Task: estimate the r2SCAN meta-GGA result for Be_Zn in Al2ZnO4 spinel (1 in 8).
Answer: substitutional energy -1.77 eV

Q: What does r²SCAN+SOC give for Sn_Bi in BiInAu in C2/m (1 in 8) (remark: doubtful: it includes the strain energy of another functional's geometry)?
A: The substitutional energy is -0.01 eV.

Task: estimate the optPBE-vdW result for Ga_Al in AlFe2Mn in I4/mmm (1 in 8) (remark: doubtful: it includes the strain energy of another functional's geometry).
Answer: substitutional energy 0.56 eV

Q: What does HSE06 hybrid DFT give for Pd substituting for Ni (next to 8 Al, 4 Ir, 1 Ni and 1 Pt) in IrPtNi2Al4 in Cm (1 in 8)?
A: The substitutional energy is -0.54 eV.

Q: What does DFT (PBEsol) give for Hg_Al (next to 3 P and 1 Si) in AlSiP in P3m1 (1 in 18)?
A: The substitutional energy is 1.92 eV.

Task: estimate the DFT-LDA result for Br substituting for Se (next to 3 As) in Sn2As2Se5 in P-3m1 (1 in 20) (remark: doubtful: it includes the strain energy of another functional's geometry).
Answer: substitutional energy 0.58 eV

Q: What does HSE06 hybrid DFT give for Hg substituting for Cu in ScCuSnS3 in P21/m (1 in 6) (remark: doubtful: it includes the strain energy of another functional's geometry)?
A: The substitutional energy is 2.48 eV.

Task: estimate the DFT (PBEsol) result for Zr_V in MoV3Ta2 in R-3m (1 in 12).
Answer: substitutional energy 1.52 eV

Task: estimate the HSE06 hybrid DFT result for P_O (site 3 of 3) in brownmillerite-type Al2Ca2O5 (1 in 20).
Answer: substitutional energy 7.28 eV

Q: What does DFT (PBEsol) give for vanadium substituting for Sn in chalcopyrite SnZnSb2 (1 in 8) (remark: doubtful)?
A: The substitutional energy is 1.65 eV.

Q: What does r2SCAN meta-GGA give for Sn substituting for As in K2CaMgAs2 in P-4m2 (1 in 8)?
A: The substitutional energy is 2.21 eV.

Q: What does SevenNet-0 (machine-learned potential) give for Ir_Rh in Pd2Rh in I4/mmm (1 in 9)?
A: The substitutional energy is 0.10 eV.